Simulation summary

[hybrid DFT (HSE06)] InB4Sb5 [Imm2], (100) face, d_slab = 7.5 Å (remark: doubtful: this k-mesh is coarse for a metal): E_vac − E_CBM = 4.21 eV
[TPSS] Pb2HgO2Cl2 [C2/m], 2D sheet, 2L: E_vac − E_CBM = 3.29 eV
[DFT (PBEsol)] ordered GaP0.8As0.2 [I-4m2], (100) face, d_slab = 7.8 Å: E_vac − E_CBM = 4.21 eV
[hybrid DFT (HSE06)] TbH2O2Cl [P21/m], (010) face, d_slab = 3.6 Å (remark: not the ground state; doubtful: the cells may differ in a second way, such as a distortion that only some of them made, so their differences needn't come from the stated change): E_vac − E_CBM = 1.47 eV
[DFT (r2SCAN)] CsRbCaCl4 [I4mm], (100) face, d_slab = 5.3 Å: E_vac − E_CBM = 0.88 eV
[DFT (r2SCAN)] AuBiTe, (001) film, about 10 Å thick (on the ordered crystal's own axes): E_vac − E_CBM = 4.24 eV
[HSE06+D3(BJ)] PtTeSe4 [C2/m], sheet, 3 layers (remark: doubtful): E_vac − E_CBM = 5.03 eV
[DFT (r2SCAN)] SiAs2, neutral V_Si (site 1 of 2) in a sheet, supercell of 48 atoms: E_vac − E_CBM = 4.74 eV
[SG4] ordered Mg0.25Zn0.75S [Cm], (010) face, d_slab = 3.8 Å: E_vac − E_CBM = 2.98 eV
[DFT (PBEsol)] RbKZn2P2 [P-3m1], (11-20) face, d_slab = 4.0 Å: E_vac − E_CBM = 1.62 eV
[r2SCAN+rVV10] Li4SrBi2 [R-3m], (11-20) face, d_slab = 11.9 Å: E_vac − E_CBM = 3.06 eV
[r2SCAN+D3(BJ)-ATM] Rb2PdF6 [Fm-3m], (111) face, d_slab = 4.9 Å: E_vac − E_CBM = 4.36 eV
[hybrid DFT (HSE06)] MgZn2Se2Te [Imm2], (100) surface, 6.2 Å film: E_vac − E_CBM = 3.17 eV
[hybrid DFT (HSE06)] ordered Cd0.8Zn0.2S [R3m], (11-20) face, d_slab = 4.0 Å: E_vac − E_CBM = 3.46 eV
[DFT (PBEsol)] La2Ni2O5 [P42/m], (110) face, d_slab = 9.3 Å: E_vac − E_CBM = 2.10 eV
[DFT (LDA)] SnGe4S2Te3 [R3m], (11-20) face, d_slab = 8.1 Å: E_vac − E_CBM = 4.10 eV